DFT results

| Compound | Symmetry | System | Method | Remark | Result |
|---|---|---|---|---|---|
| amorphous Ga-Zn oxide (Ga:Zn = 2:1) | - | O atom (bonded to 2 Ga and 1 Zn; 3.49 Å from the defect) at an O vacancy holding one H (charge -1; as H on metal; the missing O was bonded to 2 Ga and 1 Zn; nearest metals Ga at 1.4 Å, Zn at 1.5 Å, Ga at 2.1 Å, Zn at 3.1 Å and Ga at 3.3 Å) | LAK on r²SCAN geometries | such values missed their lab check; a learned potential made the glass; metals trap two of the electrons, and in HSE06 such forms are almost never as stable as charge +1 | ¹⁷O quadrupole coupling C_Q (eQV_zz/h) 5.10 MHz |
| oxygen vacancy in amorphous indium–zinc oxide (In:Zn atomic ratio 5:1) | - | - | HSE06 | a learned potential made the glass; not checked against measurements | σ over sites of the lowest single-hop barrier for vacancy migration, charge +2 0.28 eV |
| HfSiO4 | I41/amd | Sn migration by the interstitial mechanism, path: the lowest for long-range travel along one line, charge +4 | r2SCAN | not checked against measurements | migration barrier Em 1.28 eV |
| an isolated pair of neutral Xe and Re atoms | - | lowest electronic state found, relative to the separate atoms | scalar-relativistic LDA | not checked against measurements; lacks spin-orbit coupling, which matters here | interatomic potential at 2 Å 5.092 eV; interatomic potential at 2.2 Å 2.360 eV; interatomic potential at 2.4 Å 1.040 eV; interatomic potential at 2.6 Å 0.442 eV; interatomic potential at 2.8 Å 0.168 eV; interatomic potential at 3 Å 0.029 eV |
| dissociative attachment of a free electron to TiClBr (gas phase, products TiBr⁻ and Cl) | - | - | r²SCAN-D4//ωB97X-D3(BJ) | not checked against measurements | 0 K thermochemical limit for the reaction 4.05 eV |
| Co_4 on clean ZrN(100) | - | most stable cluster geometry obtained, surface reaction not included | r²SCAN+rVV10 | this method missed its lab check | energy gain per atom on clustering of isolated adatoms (positive if clustering is favorable) 0.65 eV; single-atom removal energy, referenced to an isolated adatom on the surface 1.20 eV; per-atom atomisation energy of the adsorbed cluster into gas-phase atoms, leaving the clean slab 3.60 eV; E_2 + E_2 − EN (adsorbed clusters, N the total number of atoms) 1.03 eV |
| HfZrO4 | Pc | F on O's site next to a vacancy of O, an ordered alloy, in its lowest form at each charge | DD-r²SCAN | the supercell may bias an open shell's anisotropy; not checked against measurements | slope of the defect formation energy versus biaxial strain in the (001) plane (tensile positive) for charge state 0 -8 meV/%; dE_f/dε (uniaxial stress ∥ [100], tensile ε > 0, q = 0) 14 meV/% |
| Ge-O bond cleavage in GeH3-OH by H3PO4 in aqueous solution | - | 3 additional explicit water molecules, 1 M etchant, associative mechanism | PBE0-D3(BJ)/SMD//B3LYP-D4 | this method missed its lab check | free energy of the pre-reaction complex with respect to the isolated reactants at 25 °C 10.3 kJ/mol; Gibbs free energy of the first transition state (Ge-O bond formation and 2 H transfers) relative to the separated reactants at 25 °C 50.1 kJ/mol; free energy of the adduct intermediate relative to the isolated reactants at 25 °C 50.2 kJ/mol; Gibbs free energy of TS2 (Ge–O bond cleavage with H transfer) relative to the separated reactants at 25 °C 47.8 kJ/mol |